niobium mononitride (space group P6̄m2), Pt on the N site
functional: optB86b-vdW on r2SCAN geometries
remark: not checked against measurements
defect formation energy of dissolved Pt, chemical potentials set by bulk Pt and N₂: 9.17 eV